Computed values

compound; space group; case; method; remark; largest local spin magnetic moment μ_spin [μ_B]
Na2TlFeO4; P2/m; -; PBEsol+U; -; 4.258
(110) Sc4CoNi3 surface; P4/mmm, No. 123; 11.0 Å film; WC; -; 0.003
SrV3O7; Pmmn, No. 59; -; EV93; -; 1.014
monoclinic wolframite-type CuWO4; P2/c; (001) surface, 7.5 Å film; r2SCAN meta-GGA; not the ground state; 0.704